We ran HISS on F on O's site in amorphous InGaZnO4 of low density (5.53 g/cm³) (at an O site originally bonded to Ga at 1.81 Å, Ga at 1.90 Å, In at 2.14 Å) (remark: a learned potential made the glass; not checked against measurements; one site in one model; includes a lasting rearrangement of the glass) and found that its charge-state transition level (+1/-1) under the CBM is -0.57 eV.
We ran HSE06 (relaxed in HSE06) on F on O's site in amorphous In-Ga-Zn oxide (In:Ga:Zn = 3:2:1) (at an O site originally bonded to Ga at 2.00 Å, In at 2.15 Å, In at 2.17 Å, In at 2.23 Å) (remark: a learned potential made the glass; not checked against measurements; one site in one model; includes a lasting rearrangement of the glass) and found that its charge-state transition level (+1/-1) under the CBM is -0.68 eV.